Compound, Functional, Remark, "Energy change of the surface reaction, each species adsorbed on its own [eV]"
reaction Rh(MeCp)* → Rh(cyclo[C(CH2)CHCHCHCH])* + H* on Rh(100), optB88-vdW//rev-vdW-DF2, "this method puts whole depositions too far uphill; a ligand is bound by another atom than usual; an adsorbate's ring lies on the surface, and has nearly left its metal", -0.40